First-principles data

With DFT-PBEsol, we obtain for wurtzite AlN with Sc on 27.1% of the cation sites (stress-free, one quasi-random Al35Sc13N48 cell, single domain) a piezoelectric constant d33 of 19.4 pm/V, a piezoelectric constant d31 of -7.2 pm/V, a piezoelectric constant d15 of -2.8 pm/V and a piezoelectric constant d33,f of a clamped film (along c) of 10.87 pm/V. With DFT-HSE06, we obtain for Mn on the Al site in α-Al₂O₃ (charge -1, 5 unpaired electrons) a distance from Mn to O (the 3 nearest O) of 1.98 Å, a stretching force constant between Mn and O (the 3 nearest O) of 9.2 eV/Å², a distance from Mn to O (the 4th to 6th nearest O) of 2.20 Å and a stretching force constant between Mn and O (the 4th to 6th nearest O) of 2.3 eV/Å². With r²SCAN + T-matrix and Boltzmann transport, we obtain for Pd on a lattice site in diamond (C) (charge +1, 1 unpaired electron, no free-carrier scattering) (remark: this method missed its lab check on dopants that give free carriers; leaves out scattering by the defect's spin or reorientation; rough, as it's largely extrapolated to long waves; rough, as its spin state depends on the k-points) a lattice thermal conductivity at 300 K (1e21 defects/cm³) of 88.7 W/(m K). Calculations on a vacancy of C next to interstitial H in 4H-SiC (P63mc) (4H polytype, charge 0, spin 1/2, on the quasi-cubic site of C, about Cs symmetry, nucleus: Si with 4 C at 1.88 to 1.91 Å, 6.25 Å from the atom with the most spin) with r²SCAN on HSE06 geometries (remark: the isotropic part lacks core polarization) yield an isotropic ²⁹Si hyperfine coupling a of -18.3 MHz and an axial ²⁹Si hyperfine coupling b (A∥ = a + 2b) of -2.10 MHz. Calculations on Ru(CO)₃⁻ formation through loss of neutral H₂O in DEA to gaseous Ru(CO)₃(OH₂) with PBE0-D3(BJ)//ωB97X-D3(BJ) (remark: not checked against measurements) yield a thermochemical threshold energy at 0 K of -0.88 eV. Calculations on Al self-diffusion along the Σ3 (111)[1-10] symmetric tilt grain boundary in fcc Al with RPBE (remark: the same calculation in r2SCAN missed its lab check) yield a formation energy of the Al vacancy of 0.59 eV and a formation energy of the Al self-interstitial of 2.63 eV. Calculations on Ge-doped wurtzite GaN with Ge on 18.8% of cation sites and charge-compensating vacancies on 6.25% of cation sites (stress-free, one quasi-random Ga36Ge9N48 cell) with r²SCAN+rVV10 (remark: not checked against measurements) yield an electromechanical coupling kt² of 1.8 %. With LAK on r²SCAN geometries, we obtain for an O atom (bonded to 2 In and 1 Ga; 3.71 Å from the defect) at an O vacancy holding two H (charge +2; as one H on metal and a hydroxyl; the missing O was bonded to 2 In, 1 Ga and 1 Zn; nearest metals In at 2.0 Å, Zn at 2.1 Å, Ga at 2.3 Å, In at 2.8 Å and Zn at 3.2 Å) in non-crystalline InGaZnO₄ (remark: such values missed their lab check; a learned potential made the glass) a quadrupole coupling C_Q of ¹⁷O of 5.01 MHz. Calculations on monoclinic (P21/c) Hf0.5Zr0.5O2 with Gd on 6.25% of the cation sites and compensating vacancies on 1.56% of the O sites (stress-free, one quasi-random Hf15Zr15Gd2O63 cell) with DFT-r2SCAN (remark: not checked against measurements) yield an energy relative to the polar Pca21 phase of -43.0 meV per formula unit. With harmonic transition-state theory on RPBE//rev-vdW-DF2, we obtain for the reaction Mo(EtCp)* + H* → Mo* + EtCpH* on Mo(110) (EtCpH: 1-ethylcyclopentadiene) (remark: the saddle is only one stage's, and another may be higher; DFT didn't follow the whole path) a log10 of the forward rate constant in s⁻¹ (200 °C, per site at unit coverages) of -6.4, a log10 of the forward rate constant in s⁻¹ (300 °C, per site at unit coverages) of -3.0, a log10 of the forward rate constant in s⁻¹ (400 °C, per site at unit coverages) of -0.7 and a log10 of the backward rate constant in s⁻¹ (300 °C, per site at unit coverages) of 2.7. Calculations on Bi on Si's site next to interstitial N in diamond cubic Si (Fd-3m) (charge +2, atom: Bi with 4 Si at 2.64 to 2.77 Å, part of the defect) with r²SCAN ΔSCF (remark: such values missed their lab check, which had only other elements; one k-point can split like atoms by about 0.3 eV; the frozen core may make Bi's shifts too large; less sure, as charge may have moved towards the hole) yield a core-level Bi 4f binding-energy shift (relative to Bi on Si's site at charge +1) of 0.24 eV and a final-state (screening) part of the Bi 4f shift (relative to Bi on Si's site at charge +1) of -0.09 eV. With transition-state theory on optB88-vdW//r²SCAN+rVV10, we obtain for MoOF4 adsorbed on a full inhibitor layer of aniline (bound by aniline → C6H6N* + ½ H2; 2.0 per nm²), less one molecule per cell, on clean W(110) (1.48 nm² cell) (remark: not checked against measurements; with estimated vibrations) a Arrhenius activation energy of molecular desorption (400 °C) of 4.16 eV, a log10 of the rate constant of molecular desorption in s⁻¹ (250 °C) of -21.6, a log10 of the rate constant of molecular desorption in s⁻¹ (400 °C) of -12.6 and a log10 of the rate constant of molecular desorption in s⁻¹ (550 °C) of -7.0. With r²SCAN+rVV10, we obtain for the perovskite compound CaHfO₃ ((111) film at +2% biaxial strain, space group P21/c) (remark: not checked against measurements) an effective coordination number of Hf of 6, a largest displacement of Hf from its ideal site of 0.00 Å and a largest displacement of O from its ideal site of 0.61 Å. With HSE06-D3(BJ)//r²SCAN+rVV10, we obtain for the etch reaction CoCl2(s) + 2 H(Me2amd)(g) → Co(Me2amd)2(g) + 2 HCl(g) (Me2amd = N,N'-dimethylacetamidinate) of bulk solid CoCl₂ (R-3m) (remark: only r2SCAN+rVV10 has a lab check's verdict; another spin state is close in energy) an overall reaction energy per atom removed of 3.30 eV. With r²SCAN+rVV10//rev-vdW-DF2, we obtain for NiF₃ (No. 148) (remark: not checked against measurements; open d shells are described poorly without a U) a formation energy of -1.99 eV per atom. Calculations on the dissociation of adsorbed N₂H₄ to adsorbed NH₂NH and H on Ru(0001) with 1.9 preadsorbed acetylacetonate ligands per nm² (1.59 nm² cell, acac: acetylacetonate) with r²SCAN+rVV10//rev-vdW-DF2 (remark: the same calculation in rev-vdW-DF2 missed its lab check on clean surfaces' barriers; the barrier may be far too high, as the path may not begin at the reactant's lowest pose; any barrier to entering the layer is left out) yield an energy of the transition state relative to the gas-phase reactant of -0.92 eV. With PBEsol + defect scattering theory, we obtain for HfSi₂ (No. 63) (remark: not checked against measurements; may not be converged with the cell's size) a residual resistivity per at.% of excess Hf (dilute limit, with Si vacancy as the compensating defect, at the 4c Si site whose nearest neighbor is Si at 2.39 Å) of 85.5 μΩ cm. Calculations on the gas-phase reaction HfI4 + Si(OH)(NH2)3 → Hf(OSi(NH2)3)I3 + HI (second reactant: a molecular model of a silanol on nitride; surface modeled: silicon nitride) with ωB97X-D3(BJ) (remark: the new group bends back onto the metal, which a surface may not allow) yield a Hf-O distance (new bond in the first product) of 1.94 Å, a Hf-O Mayer bond order (new bond in the first product) of 1.09 and a Hirshfeld charge on the Hf in the first product of 0.52 e. With harmonic transition-state theory on r²SCAN+rVV10//rev-vdW-DF2, we obtain for the reaction cyclo[CCCH2CH2CCHCH2CH]* → cyclo[CCCH2CH2CCCH2CH]* + H* on Rh(211) (remark: the same calculation in rev-vdW-DF2 missed its lab check on barriers; the slab's lower magnetic state isn't used) a log10 of the forward rate constant in s⁻¹ (200 °C) of 11.2, a log10 of the forward rate constant in s⁻¹ (300 °C) of 11.5, a log10 of the forward rate constant in s⁻¹ (400 °C) of 11.8 and a log10 of the backward rate constant in s⁻¹ (300 °C, per site at unit coverages) of 4.0. With transition-state theory on rev-vdW-DF2//r²SCAN+rVV10, we obtain for H2O adsorbed on a full inhibitor layer of acetic acid (bound by AcOH → C2H3O2* + ½ H2; 6.7 per nm²) on clean Cu(111) (1.48 nm² cell, gas at 10 Pa) (remark: r2SCAN+rVV10 missed its lab check on layers' densities and losses; includes a rearrangement of the surface) a log10 of the equilibrium fractional coverage by the intact molecule, ignoring reactions (250 °C) of -10.7. Calculations on an isolated neutral Hf–W atom pair (lowest electronic state found, head-on collision, by centre-of-mass energy) with scalar-relativistic Hartree-Fock (remark: not checked against measurements; lacks spin-orbit coupling, which matters here) yield a distance of closest approach (at 3 eV) of 1.979 Å, a distance of closest approach (at 10 eV) of 1.695 Å, a distance of closest approach (at 30 eV) of 1.457 Å and a distance of closest approach (at 100 eV) of 1.197 Å. With one-shot HSE06 on r²SCAN+rVV10 orbitals and geometries, we obtain for a free-standing (011) slab of polar orthorhombic (Pca21) Hf₀.₅Zr₀.₅O₂ with 8 cation layers (polar axis c, Hf and Zr in alternate planes, with 3 HF taken up on each face per 37 Å² cell) (remark: not checked against measurements) an energy of the crystal that it was cut from relative to the bulk monoclinic (P21/c) phase of 66.1 meV per cation. With PBEsol on HSE06 geometries, we obtain for C on O's site next to Ge on Si's site in α-quartz SiO2 (P3221) (charge 0, spin 1, about C1 symmetry, nucleus: O with 2 Si at 1.61 to 1.62 Å, 2.75 Å from the atom with the most spin) an isotropic ¹⁷O hyperfine coupling a of -12.1 MHz, an axial ¹⁷O hyperfine coupling b (A∥ = a + 2b) of -2.55 MHz, a quadrupole coupling eQVzz/h of ¹⁷O of -4.81 MHz and a net spin on the atom (in its Voronoi cell) of 0.040 electrons. With PBE0-D3(BJ), we obtain for gaseous ZnCl2(NMe3) a Zn-Cl distance (centre to ligand) of 2.129 Å, a Zn-N distance (centre to ligand) of 2.111 Å, an intrinsic atomic orbital charge on the central Zn of 1.37 e and a Bader charge on the central Zn of 1.13 e.